DFT results

crystal  system  theory  remark  result
Ge(100)-(2×1), with one Cl on each dimer atom  etch step (*Ge)2GeCl2 + H2O(g) → (*Ge)GeCl2(OH) + *GeH (H2O breaking the Ge-Ge back bond; once the site has reacted with 1 Cl2), 1.28 nm² cell  r²SCAN+rVV10  includes the strain of a crowded layer; its k-points omit Γ, so the gap may be too wide; the saddle covers only a later part of the step  calculated thin-slab bandgap (transition state, surface states included) 1.33 eV
H-terminated Si(110) (one H per surface Si atom)  etch step (*Si)Si(OH)3 + HF(g) → *SiH + SiF(OH)3(g) (HF breaking the last Si-Si back bond; once the site has reacted with 2 H2O), in-plane cell area of 1.25 nm²  HSE06-D3(BJ)//r²SCAN+rVV10  its k-points omit Γ, so the gap may be too wide; may include the relief of strain in an etched pit  calculated thin-slab band gap including surface states after the reaction step and removal of any gaseous product 2.55 eV; highest occupied energy level of the slab relative to vacuum after the reaction step and removal of any gaseous product -5.58 eV; slab LUMO energy vs. vacuum after reaction, with any gas-phase product removed -3.02 eV
β-Si<sub>3</sub>N<sub>4</sub>(0001) with 6.0 × 10¹⁴ NH<sub>2</sub>/cm² and 6.0 × 10¹⁴ NH/cm²  etch step (*N)TiF3 + HCl(g) → *NH + TiClF3(g) (HCl breaking the last Ti-N back bond; once the site has reacted with 2 HF; Ti in place of the reacting Si atom; the site also has a dative bond to *NH; the site also has a dative bond to *NH2), in-plane cell area of 1.50 nm²  r²SCAN+rVV10  the reference surface relaxed to a lower form  calculated thin-slab energy gap before the reaction step, taking surface states into account 2.55 eV; calculated thin-slab bandgap (transition state, surface states included) 1.27 eV; calculated thin-slab band gap including surface states after the reaction step and removal of any gaseous product 3.69 eV
α-cristobalite SiO2(101) with 4.9 single silanols per nm²  reaction O-H* + Pd(acac)2 → O-Pd(acac)* + Hacac (first ligand exchange), 1.63 nm² cell  r²SCAN+rVV10  -  calculated thin-slab band gap including surface states after the reaction and removal of any gaseous product 1.59 eV
bare Si<sub>0.5</sub>Ge<sub>0.5</sub>(100) surface, buckled-dimer p(2×2) phase  etch step (*Ge)(*GeCl)(*Si)SiCl → (*Ge)(*Si)SiCl2 + *Ge (Cl moving from its neighbour; once the site has reacted with 1 Cl2), in-plane cell area of 1.22 nm²  HSE06-D3(BJ)//r²SCAN+rVV10  its k-points omit Γ, so the gap may be too wide; one random arrangement of the alloy  calculated thin-slab energy gap before the reaction step, taking surface states into account 1.05 eV; highest occupied orbital energy of the initial slab on the absolute vacuum scale -5.85 eV; E<sub>LUMO</sub> (slab, before reaction, vs. vacuum) -4.80 eV; calculated thin-slab bandgap (transition state, surface states included) 1.05 eV; calculated thin-slab band gap including surface states with the products adsorbed 1.05 eV
a-Si<sub>2</sub>N<sub>2</sub>O slab carrying 1.7 NH<sub>2</sub>, 3.4 OH and 3.4 NH per nm² of surface  etch step (*NH)2(*O)Si(OH) + H2O(g) + H2O(g) → (*NH)(*O)Si(OH)2 + *NH2 + H2O(g) (H2O breaking the Si-N back bond, with a second H2O as the proton's relay), Si site, starting coordination 2 O (1.62, 1.66 Å) + 2 N (1.70, 1.73 Å), rupture of the 1.73 Å bond, lateral cell area 1.18 nm²  HSE06-D3(BJ)//r²SCAN+rVV10  one patch of a glass that a learned potential made; one site of one small amorphous model; the surface is metastable, as it has a lower form  calculated thin-slab energy gap before the reaction step, taking surface states into account 5.19 eV; highest occupied orbital energy of the initial slab on the absolute vacuum scale -6.25 eV; E<sub>LUMO</sub> (slab, before reaction, vs. vacuum) -1.06 eV
H-terminated diamond(100)-(2×1), one H per dimer atom  etch step (*C)2(*CH)CH + HF(g) → (*C)(*CH)CHF + *CH (HF breaking the C-C back bond), in-plane cell area of 1.01 nm²  HSE06-D3(BJ)//r²SCAN+rVV10  its k-points omit Γ, so the gap may be too wide  calculated thin-slab energy gap before the reaction step, taking surface states into account 4.62 eV; highest occupied orbital energy of the initial slab on the absolute vacuum scale -5.11 eV; E<sub>LUMO</sub> (slab, before reaction, vs. vacuum) -0.49 eV; calculated thin-slab bandgap (transition state, surface states included) 3.51 eV; calculated thin-slab band gap including surface states with the products adsorbed 4.59 eV
AlAs(110), otherwise clean  reaction PH2* → PH* + H* (decomposition of an adsorbed fragment; the group's H moves to a surface Al atom that is two bonds from its site, and its P atom bonds to a surface As atom that is three or more bonds from its site) at two bonded surface atoms (Al-PH2 and As-H), simulation cell of area 1.36 nm²  HSE06-D3(BJ)//r²SCAN+rVV10  its k-points omit Γ, so the gap may be too wide  calculated E<sub>LUMO</sub> − E<sub>HOMO</sub> of the thin slab before the step (surface states counted) 2.27 eV; top of the slab's occupied states referenced to vacuum before the step -6.09 eV; pre-reaction slab LUMO (vs. vacuum) -3.82 eV; calculated band gap of the thin slab with adsorbed products (surface states included) 2.16 eV